* CuZnSnO$_4$ (copper zinc tin oxide) (space group Imma, orthorhombic): r²SCAN+U maximum spin moment within an atomic sphere 0.71 μB, energy of the lowest competing magnetic order relative to the lowest altermagnetic order -9.6 meV per magnetic atom